With r²SCAN+D3(BJ), we obtain for a (0001) slab of MgCuO3 in R-3 (13.7 Å film) a total magnetic moment per atom of 0.20 μB/atom.